According to PBEsol on rescaled r²SCAN geometries, decohesion at a (0001) layer of interstitial boron atoms in hexagonal Ru in P6_3/mmc, #194 (B coverage 3.95 atoms nm⁻² or 1 per 4 primitive 1×1 cells, no net cell charge, cleavage through a 2.13 Å interlayer gap) (remark: not checked against measurements) has a segregation energy per B atom from the bulk to the relaxed fracture surface (negative for an embrittler) of -1.12 eV, a relative shift of the relaxed separation work from the pure-crystal value of -11.7 % and a relaxed cleavage energy (sum over both faces) of 5.41 J/m2.